DFT results

Task: estimate the LAK result for Cd4SSeTe2 (space group P3m1) (P3m1 order with 30% unlike pairs) (remark: doubtful: it includes the strain energy of another functional's geometry).
Answer: ΔE relative to the P3m1 ordered structure (20% unlike pairs) 1.462 meV atom⁻¹